1. C8H16BrCoN4O5 (space group P21/m): r2SCAN+rVV10 shifted to the HSE06 gap direct-transition absorption onset at α = 1 × 10⁴ cm⁻¹ 3.55 eV, theoretical excess of the optical onset over the energy gap 0.43 eV, direct-transition absorption onset at α = 10 × 10⁴ cm⁻¹ 4.12 eV, direct contribution to the absorption coefficient at 589 nm 0.00 per μm, ideal solar cell efficiency for a 0.5 μm thick absorber with direct absorption only 1.2 %